* surface-hydroxylated m-HfO2(-111) (2.3 OH_t and 2.3 OH_br per nm²), surface Hf atom (bonded to 6 O, and to O of the adsorbate; 1.8 Å below the adsorbate-free surface's top heavy atom) beside intact adsorbed EtOH, adsorbed at a surface density of 0.76 × 10¹⁴ per cm²: HSE06 ΔSCF on r2SCAN+rVV10 geometries (remark: its lab check passed, but had no case like this; its calibration, in a metal, may not carry over; less sure for a transition metal in a compound) Hf 4f7/2 binding energy (referenced to the vacuum level of the adsorbate-free surface, calibrated to one measured line) 21.49 eV